{"formula": "freestanding HfO2 membrane with (111) faces and 5 cation layers, derived from the cubic Fm-3m polymorph", "case": "in-plane lattice relaxed, with areas as cut, bare, held to its symmetry", "xc": "r2SCAN+rVV10", "remark": "not checked against measurements; keeps its phase only while its symmetry is held", "lower principal in-plane strain from the bulk's lattice (positive if tensile) [%]": -2.36, "higher principal in-plane strain from the bulk's lattice (positive if tensile) [%]": -2.36, "energy gained by relaxing the in-plane lattice [meV per cation]": 40.2}
{"formula": "free-standing Hf0.5Zr0.5O2 slab (parent phase: polar orthorhombic Pca21, orientation: (111), cation layers: 3)", "case": "polar axis c, Hf and Zr in alternate planes, in-plane lattice relaxed, with areas as cut, bare", "xc": "r2SCAN+rVV10", "remark": "not checked against measurements", "lower principal in-plane strain from the bulk's lattice (positive if tensile) [%]": -2.51, "higher principal in-plane strain from the bulk's lattice (positive if tensile) [%]": -2.14}
{"formula": "free-standing ZrO2 slab (parent phase: polar orthorhombic Pca21, orientation: (011), cation layers: 8)", "case": "polar axis c, in-plane lattice relaxed, with areas as cut, with 1 × (OH⁻ added on the positive face and H⁺ added on the negative face) per 38 Å² cell", "xc": "r2SCAN+rVV10", "remark": "not checked against measurements", "lower principal in-plane strain from the bulk's lattice (positive if tensile) [%]": -2.36, "higher principal in-plane strain from the bulk's lattice (positive if tensile) [%]": 0.66, "energy gained by relaxing the in-plane lattice [meV per cation]": 12.5}
{"formula": "isolated slab of 4 cation layers cleaved from bulk rutile GeO2 (P42/mnm) along the (110) plane", "case": "lateral cell dimensions optimized, as-cut areas used, no adsorbates", "xc": "r2SCAN+rVV10", "remark": "not checked against measurements", "lower principal in-plane strain from the bulk's lattice (positive if tensile) [%]": -1.59, "higher principal in-plane strain from the bulk's lattice (positive if tensile) [%]": 1.02, "energy gained by relaxing the in-plane lattice [meV per cation]": 12.4}
{"formula": "isolated GaN(11-20) slab of 10 cation planes built from the P6_3mc wurtzite phase", "case": "lateral cell dimensions optimized, as-cut areas used, no adsorbates", "xc": "r2SCAN+rVV10", "remark": "not checked against measurements", "lower principal in-plane strain from the bulk's lattice (positive if tensile) [%]": 0.27, "higher principal in-plane strain from the bulk's lattice (positive if tensile) [%]": 0.34, "energy gained by relaxing the in-plane lattice [meV per cation]": 0.0}
{"formula": "a free-standing (11-20) film of 6 cation layers cut from α (corundum, R-3c) Al2O3", "case": "indexed on a 4.8 × 4.8 × 13.0 Å cell, in-plane lattice relaxed, with areas as cut, bare", "xc": "r2SCAN+rVV10", "remark": "not checked against measurements", "lower principal in-plane strain from the bulk's lattice (positive if tensile) [%]": -1.29, "higher principal in-plane strain from the bulk's lattice (positive if tensile) [%]": 0.35, "energy gained by relaxing the in-plane lattice [meV per cation]": 4.4}